Al2Ti (I41/amd) by optB88-vdW//rev-vdW-DF2 (remark: not checked against measurements) → harmonic formation free energy at 200 °C -0.408 eV atom⁻¹, harmonic formation free energy at 300 °C -0.401 eV atom⁻¹, harmonic formation free energy at 400 °C -0.394 eV atom⁻¹